Simulation summary

Within r2SCAN meta-GGA, a 2D sheet of AgF (strained +2% along both in-plane axes) is found to have a total energy per atom referenced to zero strain of 4.258 meV per atom and a mean in-plane stress (σ$_{xx}$ + σ$_{yy}$)/2 (negative in compression) of 1.569 N/m.

MgCdZn2S4 (R3m) (+0.75% biaxial strain in the (0001) plane) was studied in PET-OMAD-S (machine-learned potential), where its total energy per atom referenced to zero strain equals 0.845 meV per atom and its half-trace of the in-plane stress tensor (compression negative) equals 0.825 GPa.

Within SevenNet-l3i5 (machine-learned potential), ordered Ba$_{0.5}$Sr$_{0.5}$Co$_2$P$_4$ (P4/mmm) (ε$_{biax}$ = +1% in the (001) plane) is found to have a total energy per atom referenced to zero strain of 1.752 meV per atom and a half-trace of the in-plane stress tensor (compression negative) of 1.645 GPa.

Sn2Ge2SeTe3 (Cm) (+4.5% shear strain between [010] and [001]) was studied in DFT (PBEsol), where its total energy per atom referenced to zero strain equals 6.050 meV per atom and its tangential stress equals 1.550 GPa.

Cu$_4$O$_3$ (I4$_1$/amd) (+1.5% strain applied along the [100] axis) was studied in DFT (PBEsol) (remark: doubtful), where its total energy per atom referenced to zero strain equals 0.774 meV per atom and its σ (uniaxial, tension positive) equals 1.426 GPa.

Ti$_7$Ni$_6$ (R-3m) (ε$_{biax}$ = +1.5% in the (0001) plane) was studied in PET-OMat-S (machine-learned potential), where its total energy per atom referenced to zero strain equals 5.246 meV per atom and its half-trace of the in-plane stress tensor (compression negative) equals 3.876 GPa.

Y$_7$Ni$_2$TeSe (Imm2) (-1% strain applied along the [001] axis) was studied in r2SCAN meta-GGA, where its total energy per atom referenced to zero strain equals 0.534 meV per atom and its σ (uniaxial, tension positive) equals -0.704 GPa.

LiAg2TaSe4 (I-4) (-1.5% uniaxial strain along [100]) was studied in DFT (PBEsol), where its total energy per atom referenced to zero strain equals 0.433 meV per atom and its σ (uniaxial, tension positive) equals -0.353 GPa.